{"formula": "Si₂CO₆", "sg": "C222", "xc": "GGA-PBEsol", "remark": "doubtful: it includes the strain energy of another functional's geometry", "formation energy from the elements [eV atom⁻¹]": -2.17}